gaseous BiBr3, name: bismuth tribromide by G0W0@ωB97X-D3(BJ)//ωB97X-D3(BJ) (remark: not checked against measurements) => binding energy of occupied level 8 (counted from the highest, with levels of like energy grouped) 24.8 eV
OH-terminated α-cristobalite SiO2(101) with 4.9 single Si-OH groups per nm², band of the bend of CH bonded to two C and Hf (mixed with the C-C stretch of CH bonded to two C and Hf; the 2nd highest in wavenumber of 5 such; 4 modes per cell) at the reacting site after the step O-H* + Hf(MeCp)2Me(OMe) → O-Hf(MeCp)2(OMe)* + CH4, 1.6 nm² supercell by r²SCAN+rVV10 (remark: the product may have lower forms) => share of the named motion in the band 59 %
CoSi2 (Fm-3m), Rh migration by the vacancy mechanism, starting from Rh on Si's site and a vacancy of Si, whose lowest pair has Rh moved to Co's site by PBEsol on r²SCAN geometries (remark: not checked against measurements; the host rearranges differently round the pair and the lone vacancy) => solute-vacancy binding energy (positive if they attract) 0.75 eV
wurtzite GaN (P63mc), B on Ga's site next to Fe on Ga's site, charge +1, spin 3, about C1 symmetry, nucleus: Ga with 4 N at 1.95 to 1.96 Å, 3.23 Å from the atom with the most spin by r²SCAN on HSE06 geometries (remark: a state with opposed spins is lower; not HSE06's ground state; the isotropic part lacks core polarization; in a test radical the isotropic part was over 25% off the all-electron value) => isotropic ⁶⁹Ga hyperfine coupling a 6.41 MHz, axial ⁶⁹Ga hyperfine coupling b (A∥ = a + 2b) 0.91 MHz
a-In–Ga–Zn–O with cation ratio In:Ga:Zn = 2:1:1, O atom (of those within 4 Å) whose 1s level changes most at an O vacancy (charge 0) by r²SCAN with a full core hole (remark: such values missed their lab check; a learned potential made the glass; some sites may ionize in a larger cell; some sites include a lasting rearrangement of the glass) => shift of the onset of the O K-edge absorption (relative to the same atom without the defect, highest of 33 sites) 0.38 eV, scatter (1σ) of the shift of the onset of the O K-edge absorption (over 33 sites) 0.34 eV, shift of the onset of the O K-edge absorption (relative to the same atom without the defect, mean over the 4 sites where it's bonded to 2 In and 1 Ga) -0.29 eV, shift of the onset of the O K-edge absorption (relative to the same atom without the defect, mean over the 6 sites where it's bonded to 2 In, 1 Ga and 1 Zn) -0.10 eV, shift of the onset of the O K-edge absorption (relative to the same atom without the defect, mean over the 3 sites where it's bonded to 3 In) -0.53 eV
wurtzite AlN (P63mc), Y on Al's site next to Zn on Al's site, charge -1 by r²SCAN => Bader charge of N (one atom 1.4 Å from the defect's centre) -2.13 e, Bader charge of N (one atom 2.3 Å from the defect's centre) -2.29 e, Bader charge of N (mean over 2 atoms 2.5 Å from the defect's centre) -2.26 e, Bader charge of Al (one atom 2.7 Å from the defect's centre) 2.41 e, Bader charge of N (mean over 2 atoms 3.3 Å from the defect's centre) -2.29 e, Bader charge of N (one atom 3.4 Å from the defect's centre) -2.26 e
rutile germanium dioxide, H–vacancy defect pair (H_i–Va_O), in the q = +1 charge state by r²SCAN (remark: such values missed their lab check; the H fills the vacancy) => initial-state O 1s binding-energy shift from the perfect crystal (one atom 3.2 Å from the defect's centre) 0.24 eV, initial-state O 1s binding-energy shift from the perfect crystal (one atom 4.0 Å from the defect's centre) 0.64 eV
disilicon dinitride oxide (#36), diffusion of interstitial Pt, path: the lowest for long-range travel along one line, charge 0 by HSE06 (remark: not checked against measurements) => migration barrier 0.70 eV
HfZrO4 (Pc), C on O's site next to Y on Hf's site, polar orthorhombic phase, Hf and Zr in alternate (001) planes, charge 0, spin 1/2, on the O site with 2 Hf and 2 Zr at a mean 2.19 Å, about C1 symmetry, nucleus: O with 2 Zr at 2.10 to 2.17 Å, 1 Hf at 2.18 Å and 1 Y at 2.23 Å, 2.89 Å from the atom with the most spin by r²SCAN on HSE06 geometries (remark: this charge is never the stable one; in a test radical the isotropic part was over 25% off the all-electron value) => isotropic ¹⁷O hyperfine coupling a -6.90 MHz, axial ¹⁷O hyperfine coupling b (A∥ = a + 2b) -2.36 MHz
the reaction W(C6H6)* + O* → W(cyclo[CCHCHCHCHCH])* + OH* on W(110) by rev-vdW-DF2 (remark: this method puts whole depositions too far uphill; an adsorbate's ring lies on the surface, and has nearly left its metal) => reaction energy (each species adsorbed separately) 0.74 eV
pristine (-111) facet of m-HfO2, intact adsorbed SiHMe3, areal coverage of 0.76 per square nanometer by r²SCAN on r²SCAN+rVV10 geometries => shift of the vacuum level by the adsorbate (relative to the adsorbate-free surface) -0.64 eV
monoclinic zirconia, H–Si defect pair (H_i–Si_Zr), 0 charge state, S = 1/2, symmetry close to C1 by PBEsol on HSE06 geometries (remark: this charge is never the stable one) => net spin on all the H atoms 0.21 electrons, net spin on all the O atoms 0.37 electrons, net spin on all the Si atoms 0.36 electrons, net spin on all the Zr atoms 0.05 electrons
third intermediate in the aqueous cleavage of the Si-O bond of SiF3-OSi(OSiH3)3 (a cluster model of SiO2) by water (helped by H3PO4), 3 further explicit waters, etchant at 1 mol/L, associative path; at this point: adduct by B3LYP-D4/C-PCM (remark: a structure keeps a stray imaginary mode) => Si-O distance (bond to the leaving group) 1.875 Å
an interstitial N2 molecule in amorphous In-Zn oxide (In:Zn = 1:2) by r²SCAN (remark: a learned potential made the glass; not checked against measurements; a lower hop is often missed; one hop doesn't show how mobile it is) => standard deviation over sites beside voids of the lowest single-hop barrier (charge 0, N2 moves to another place) 0.69 eV
La interstitial in a-W50Si20N30, initially placed in the largest voids and relaxed, averaged over sites by r²SCAN (remark: a learned potential made the glass) => Bader charge of La (at rest) 1.59 e, Bader volume of La (at rest) 18.7 Å³, magnetic moment of La (at rest) 0 μB, distance from La to its nearest atom (at rest) 2.40 Å
sublimation 1/2 Y2(OtBu)2(C5H5)4(s) → YC14H19O(g), P21/c molecular solid, 2 f.u. in each primitive cell, hypothetical packing borrowed from the analogous erbium compound by rev-vdW-DF2 (remark: this method missed its lab check on differences between like compounds; this functional's sublimation energies depend on the pseudopotentials) => static sublimation energy (no vibrations) 182.2 kJ/mol, sublimation enthalpy at 298 K 173.2 kJ/mol